| Compound | Space group | Functional | Result |
|---|---|---|---|
| Cu2PuO2(PO4)2 | C2/m | r²SCAN+U | mean atoms-in-molecules (AIM) basin volume for Cu 10.3 Å3; mean atoms-in-molecules (AIM) basin volume for Pu 14.5 Å3; mean atoms-in-molecules (AIM) basin volume for P 2.8 Å3; mean atoms-in-molecules (AIM) basin volume for O 15.2 Å3 |
| Pb4CdF10 | R-3m | r2SCAN | mean atoms-in-molecules (AIM) basin volume for Pb 20.7 Å3; mean atoms-in-molecules (AIM) basin volume for Cd 14.7 Å3; mean atoms-in-molecules (AIM) basin volume for F 14.7 Å3 |
| Tl₂ErBiS₄ | P2/m, no. 10 | r²SCAN+rVV10 | mean atoms-in-molecules (AIM) basin volume for Tl 29.3 Å3; mean atoms-in-molecules (AIM) basin volume for Er 15.1 Å3; mean atoms-in-molecules (AIM) basin volume for Bi 21.6 Å3; mean atoms-in-molecules (AIM) basin volume for S 28.2 Å3 |
| CaCoRuP₂ | I-4m2, no. 119 | r2SCAN | mean atoms-in-molecules (AIM) basin volume for Ca 13.3 Å3; mean atoms-in-molecules (AIM) basin volume for Co 11.9 Å3; mean atoms-in-molecules (AIM) basin volume for Ru 16.5 Å3; mean atoms-in-molecules (AIM) basin volume for P 19.1 Å3 |
| NiPd₂Cu | P4/mmm, no. 123 | r2SCAN | mean atoms-in-molecules (AIM) basin volume for Ni 10.7 Å3; mean atoms-in-molecules (AIM) basin volume for Pd 15.3 Å3; mean atoms-in-molecules (AIM) basin volume for Cu 11.1 Å3 |
| Ba3Pt | Cmcm | r²SCAN+rVV10 | mean atoms-in-molecules (AIM) basin volume for Ba 43.3 Å3; mean atoms-in-molecules (AIM) basin volume for Pt 44.0 Å3 |
| CuMn3I8 | C2/m | r²SCAN+U+rVV10 | mean atoms-in-molecules (AIM) basin volume for Cu 13.6 Å3; mean atoms-in-molecules (AIM) basin volume for Mn 13.4 Å3; mean atoms-in-molecules (AIM) basin volume for I 42.6 Å3 |
| NpAgSb₂ | P4/nmm, no. 129 | r2SCAN | mean atoms-in-molecules (AIM) basin volume for Np 22.9 Å3; mean atoms-in-molecules (AIM) basin volume for Ag 20.0 Å3; mean atoms-in-molecules (AIM) basin volume for Sb 29.2 Å3 |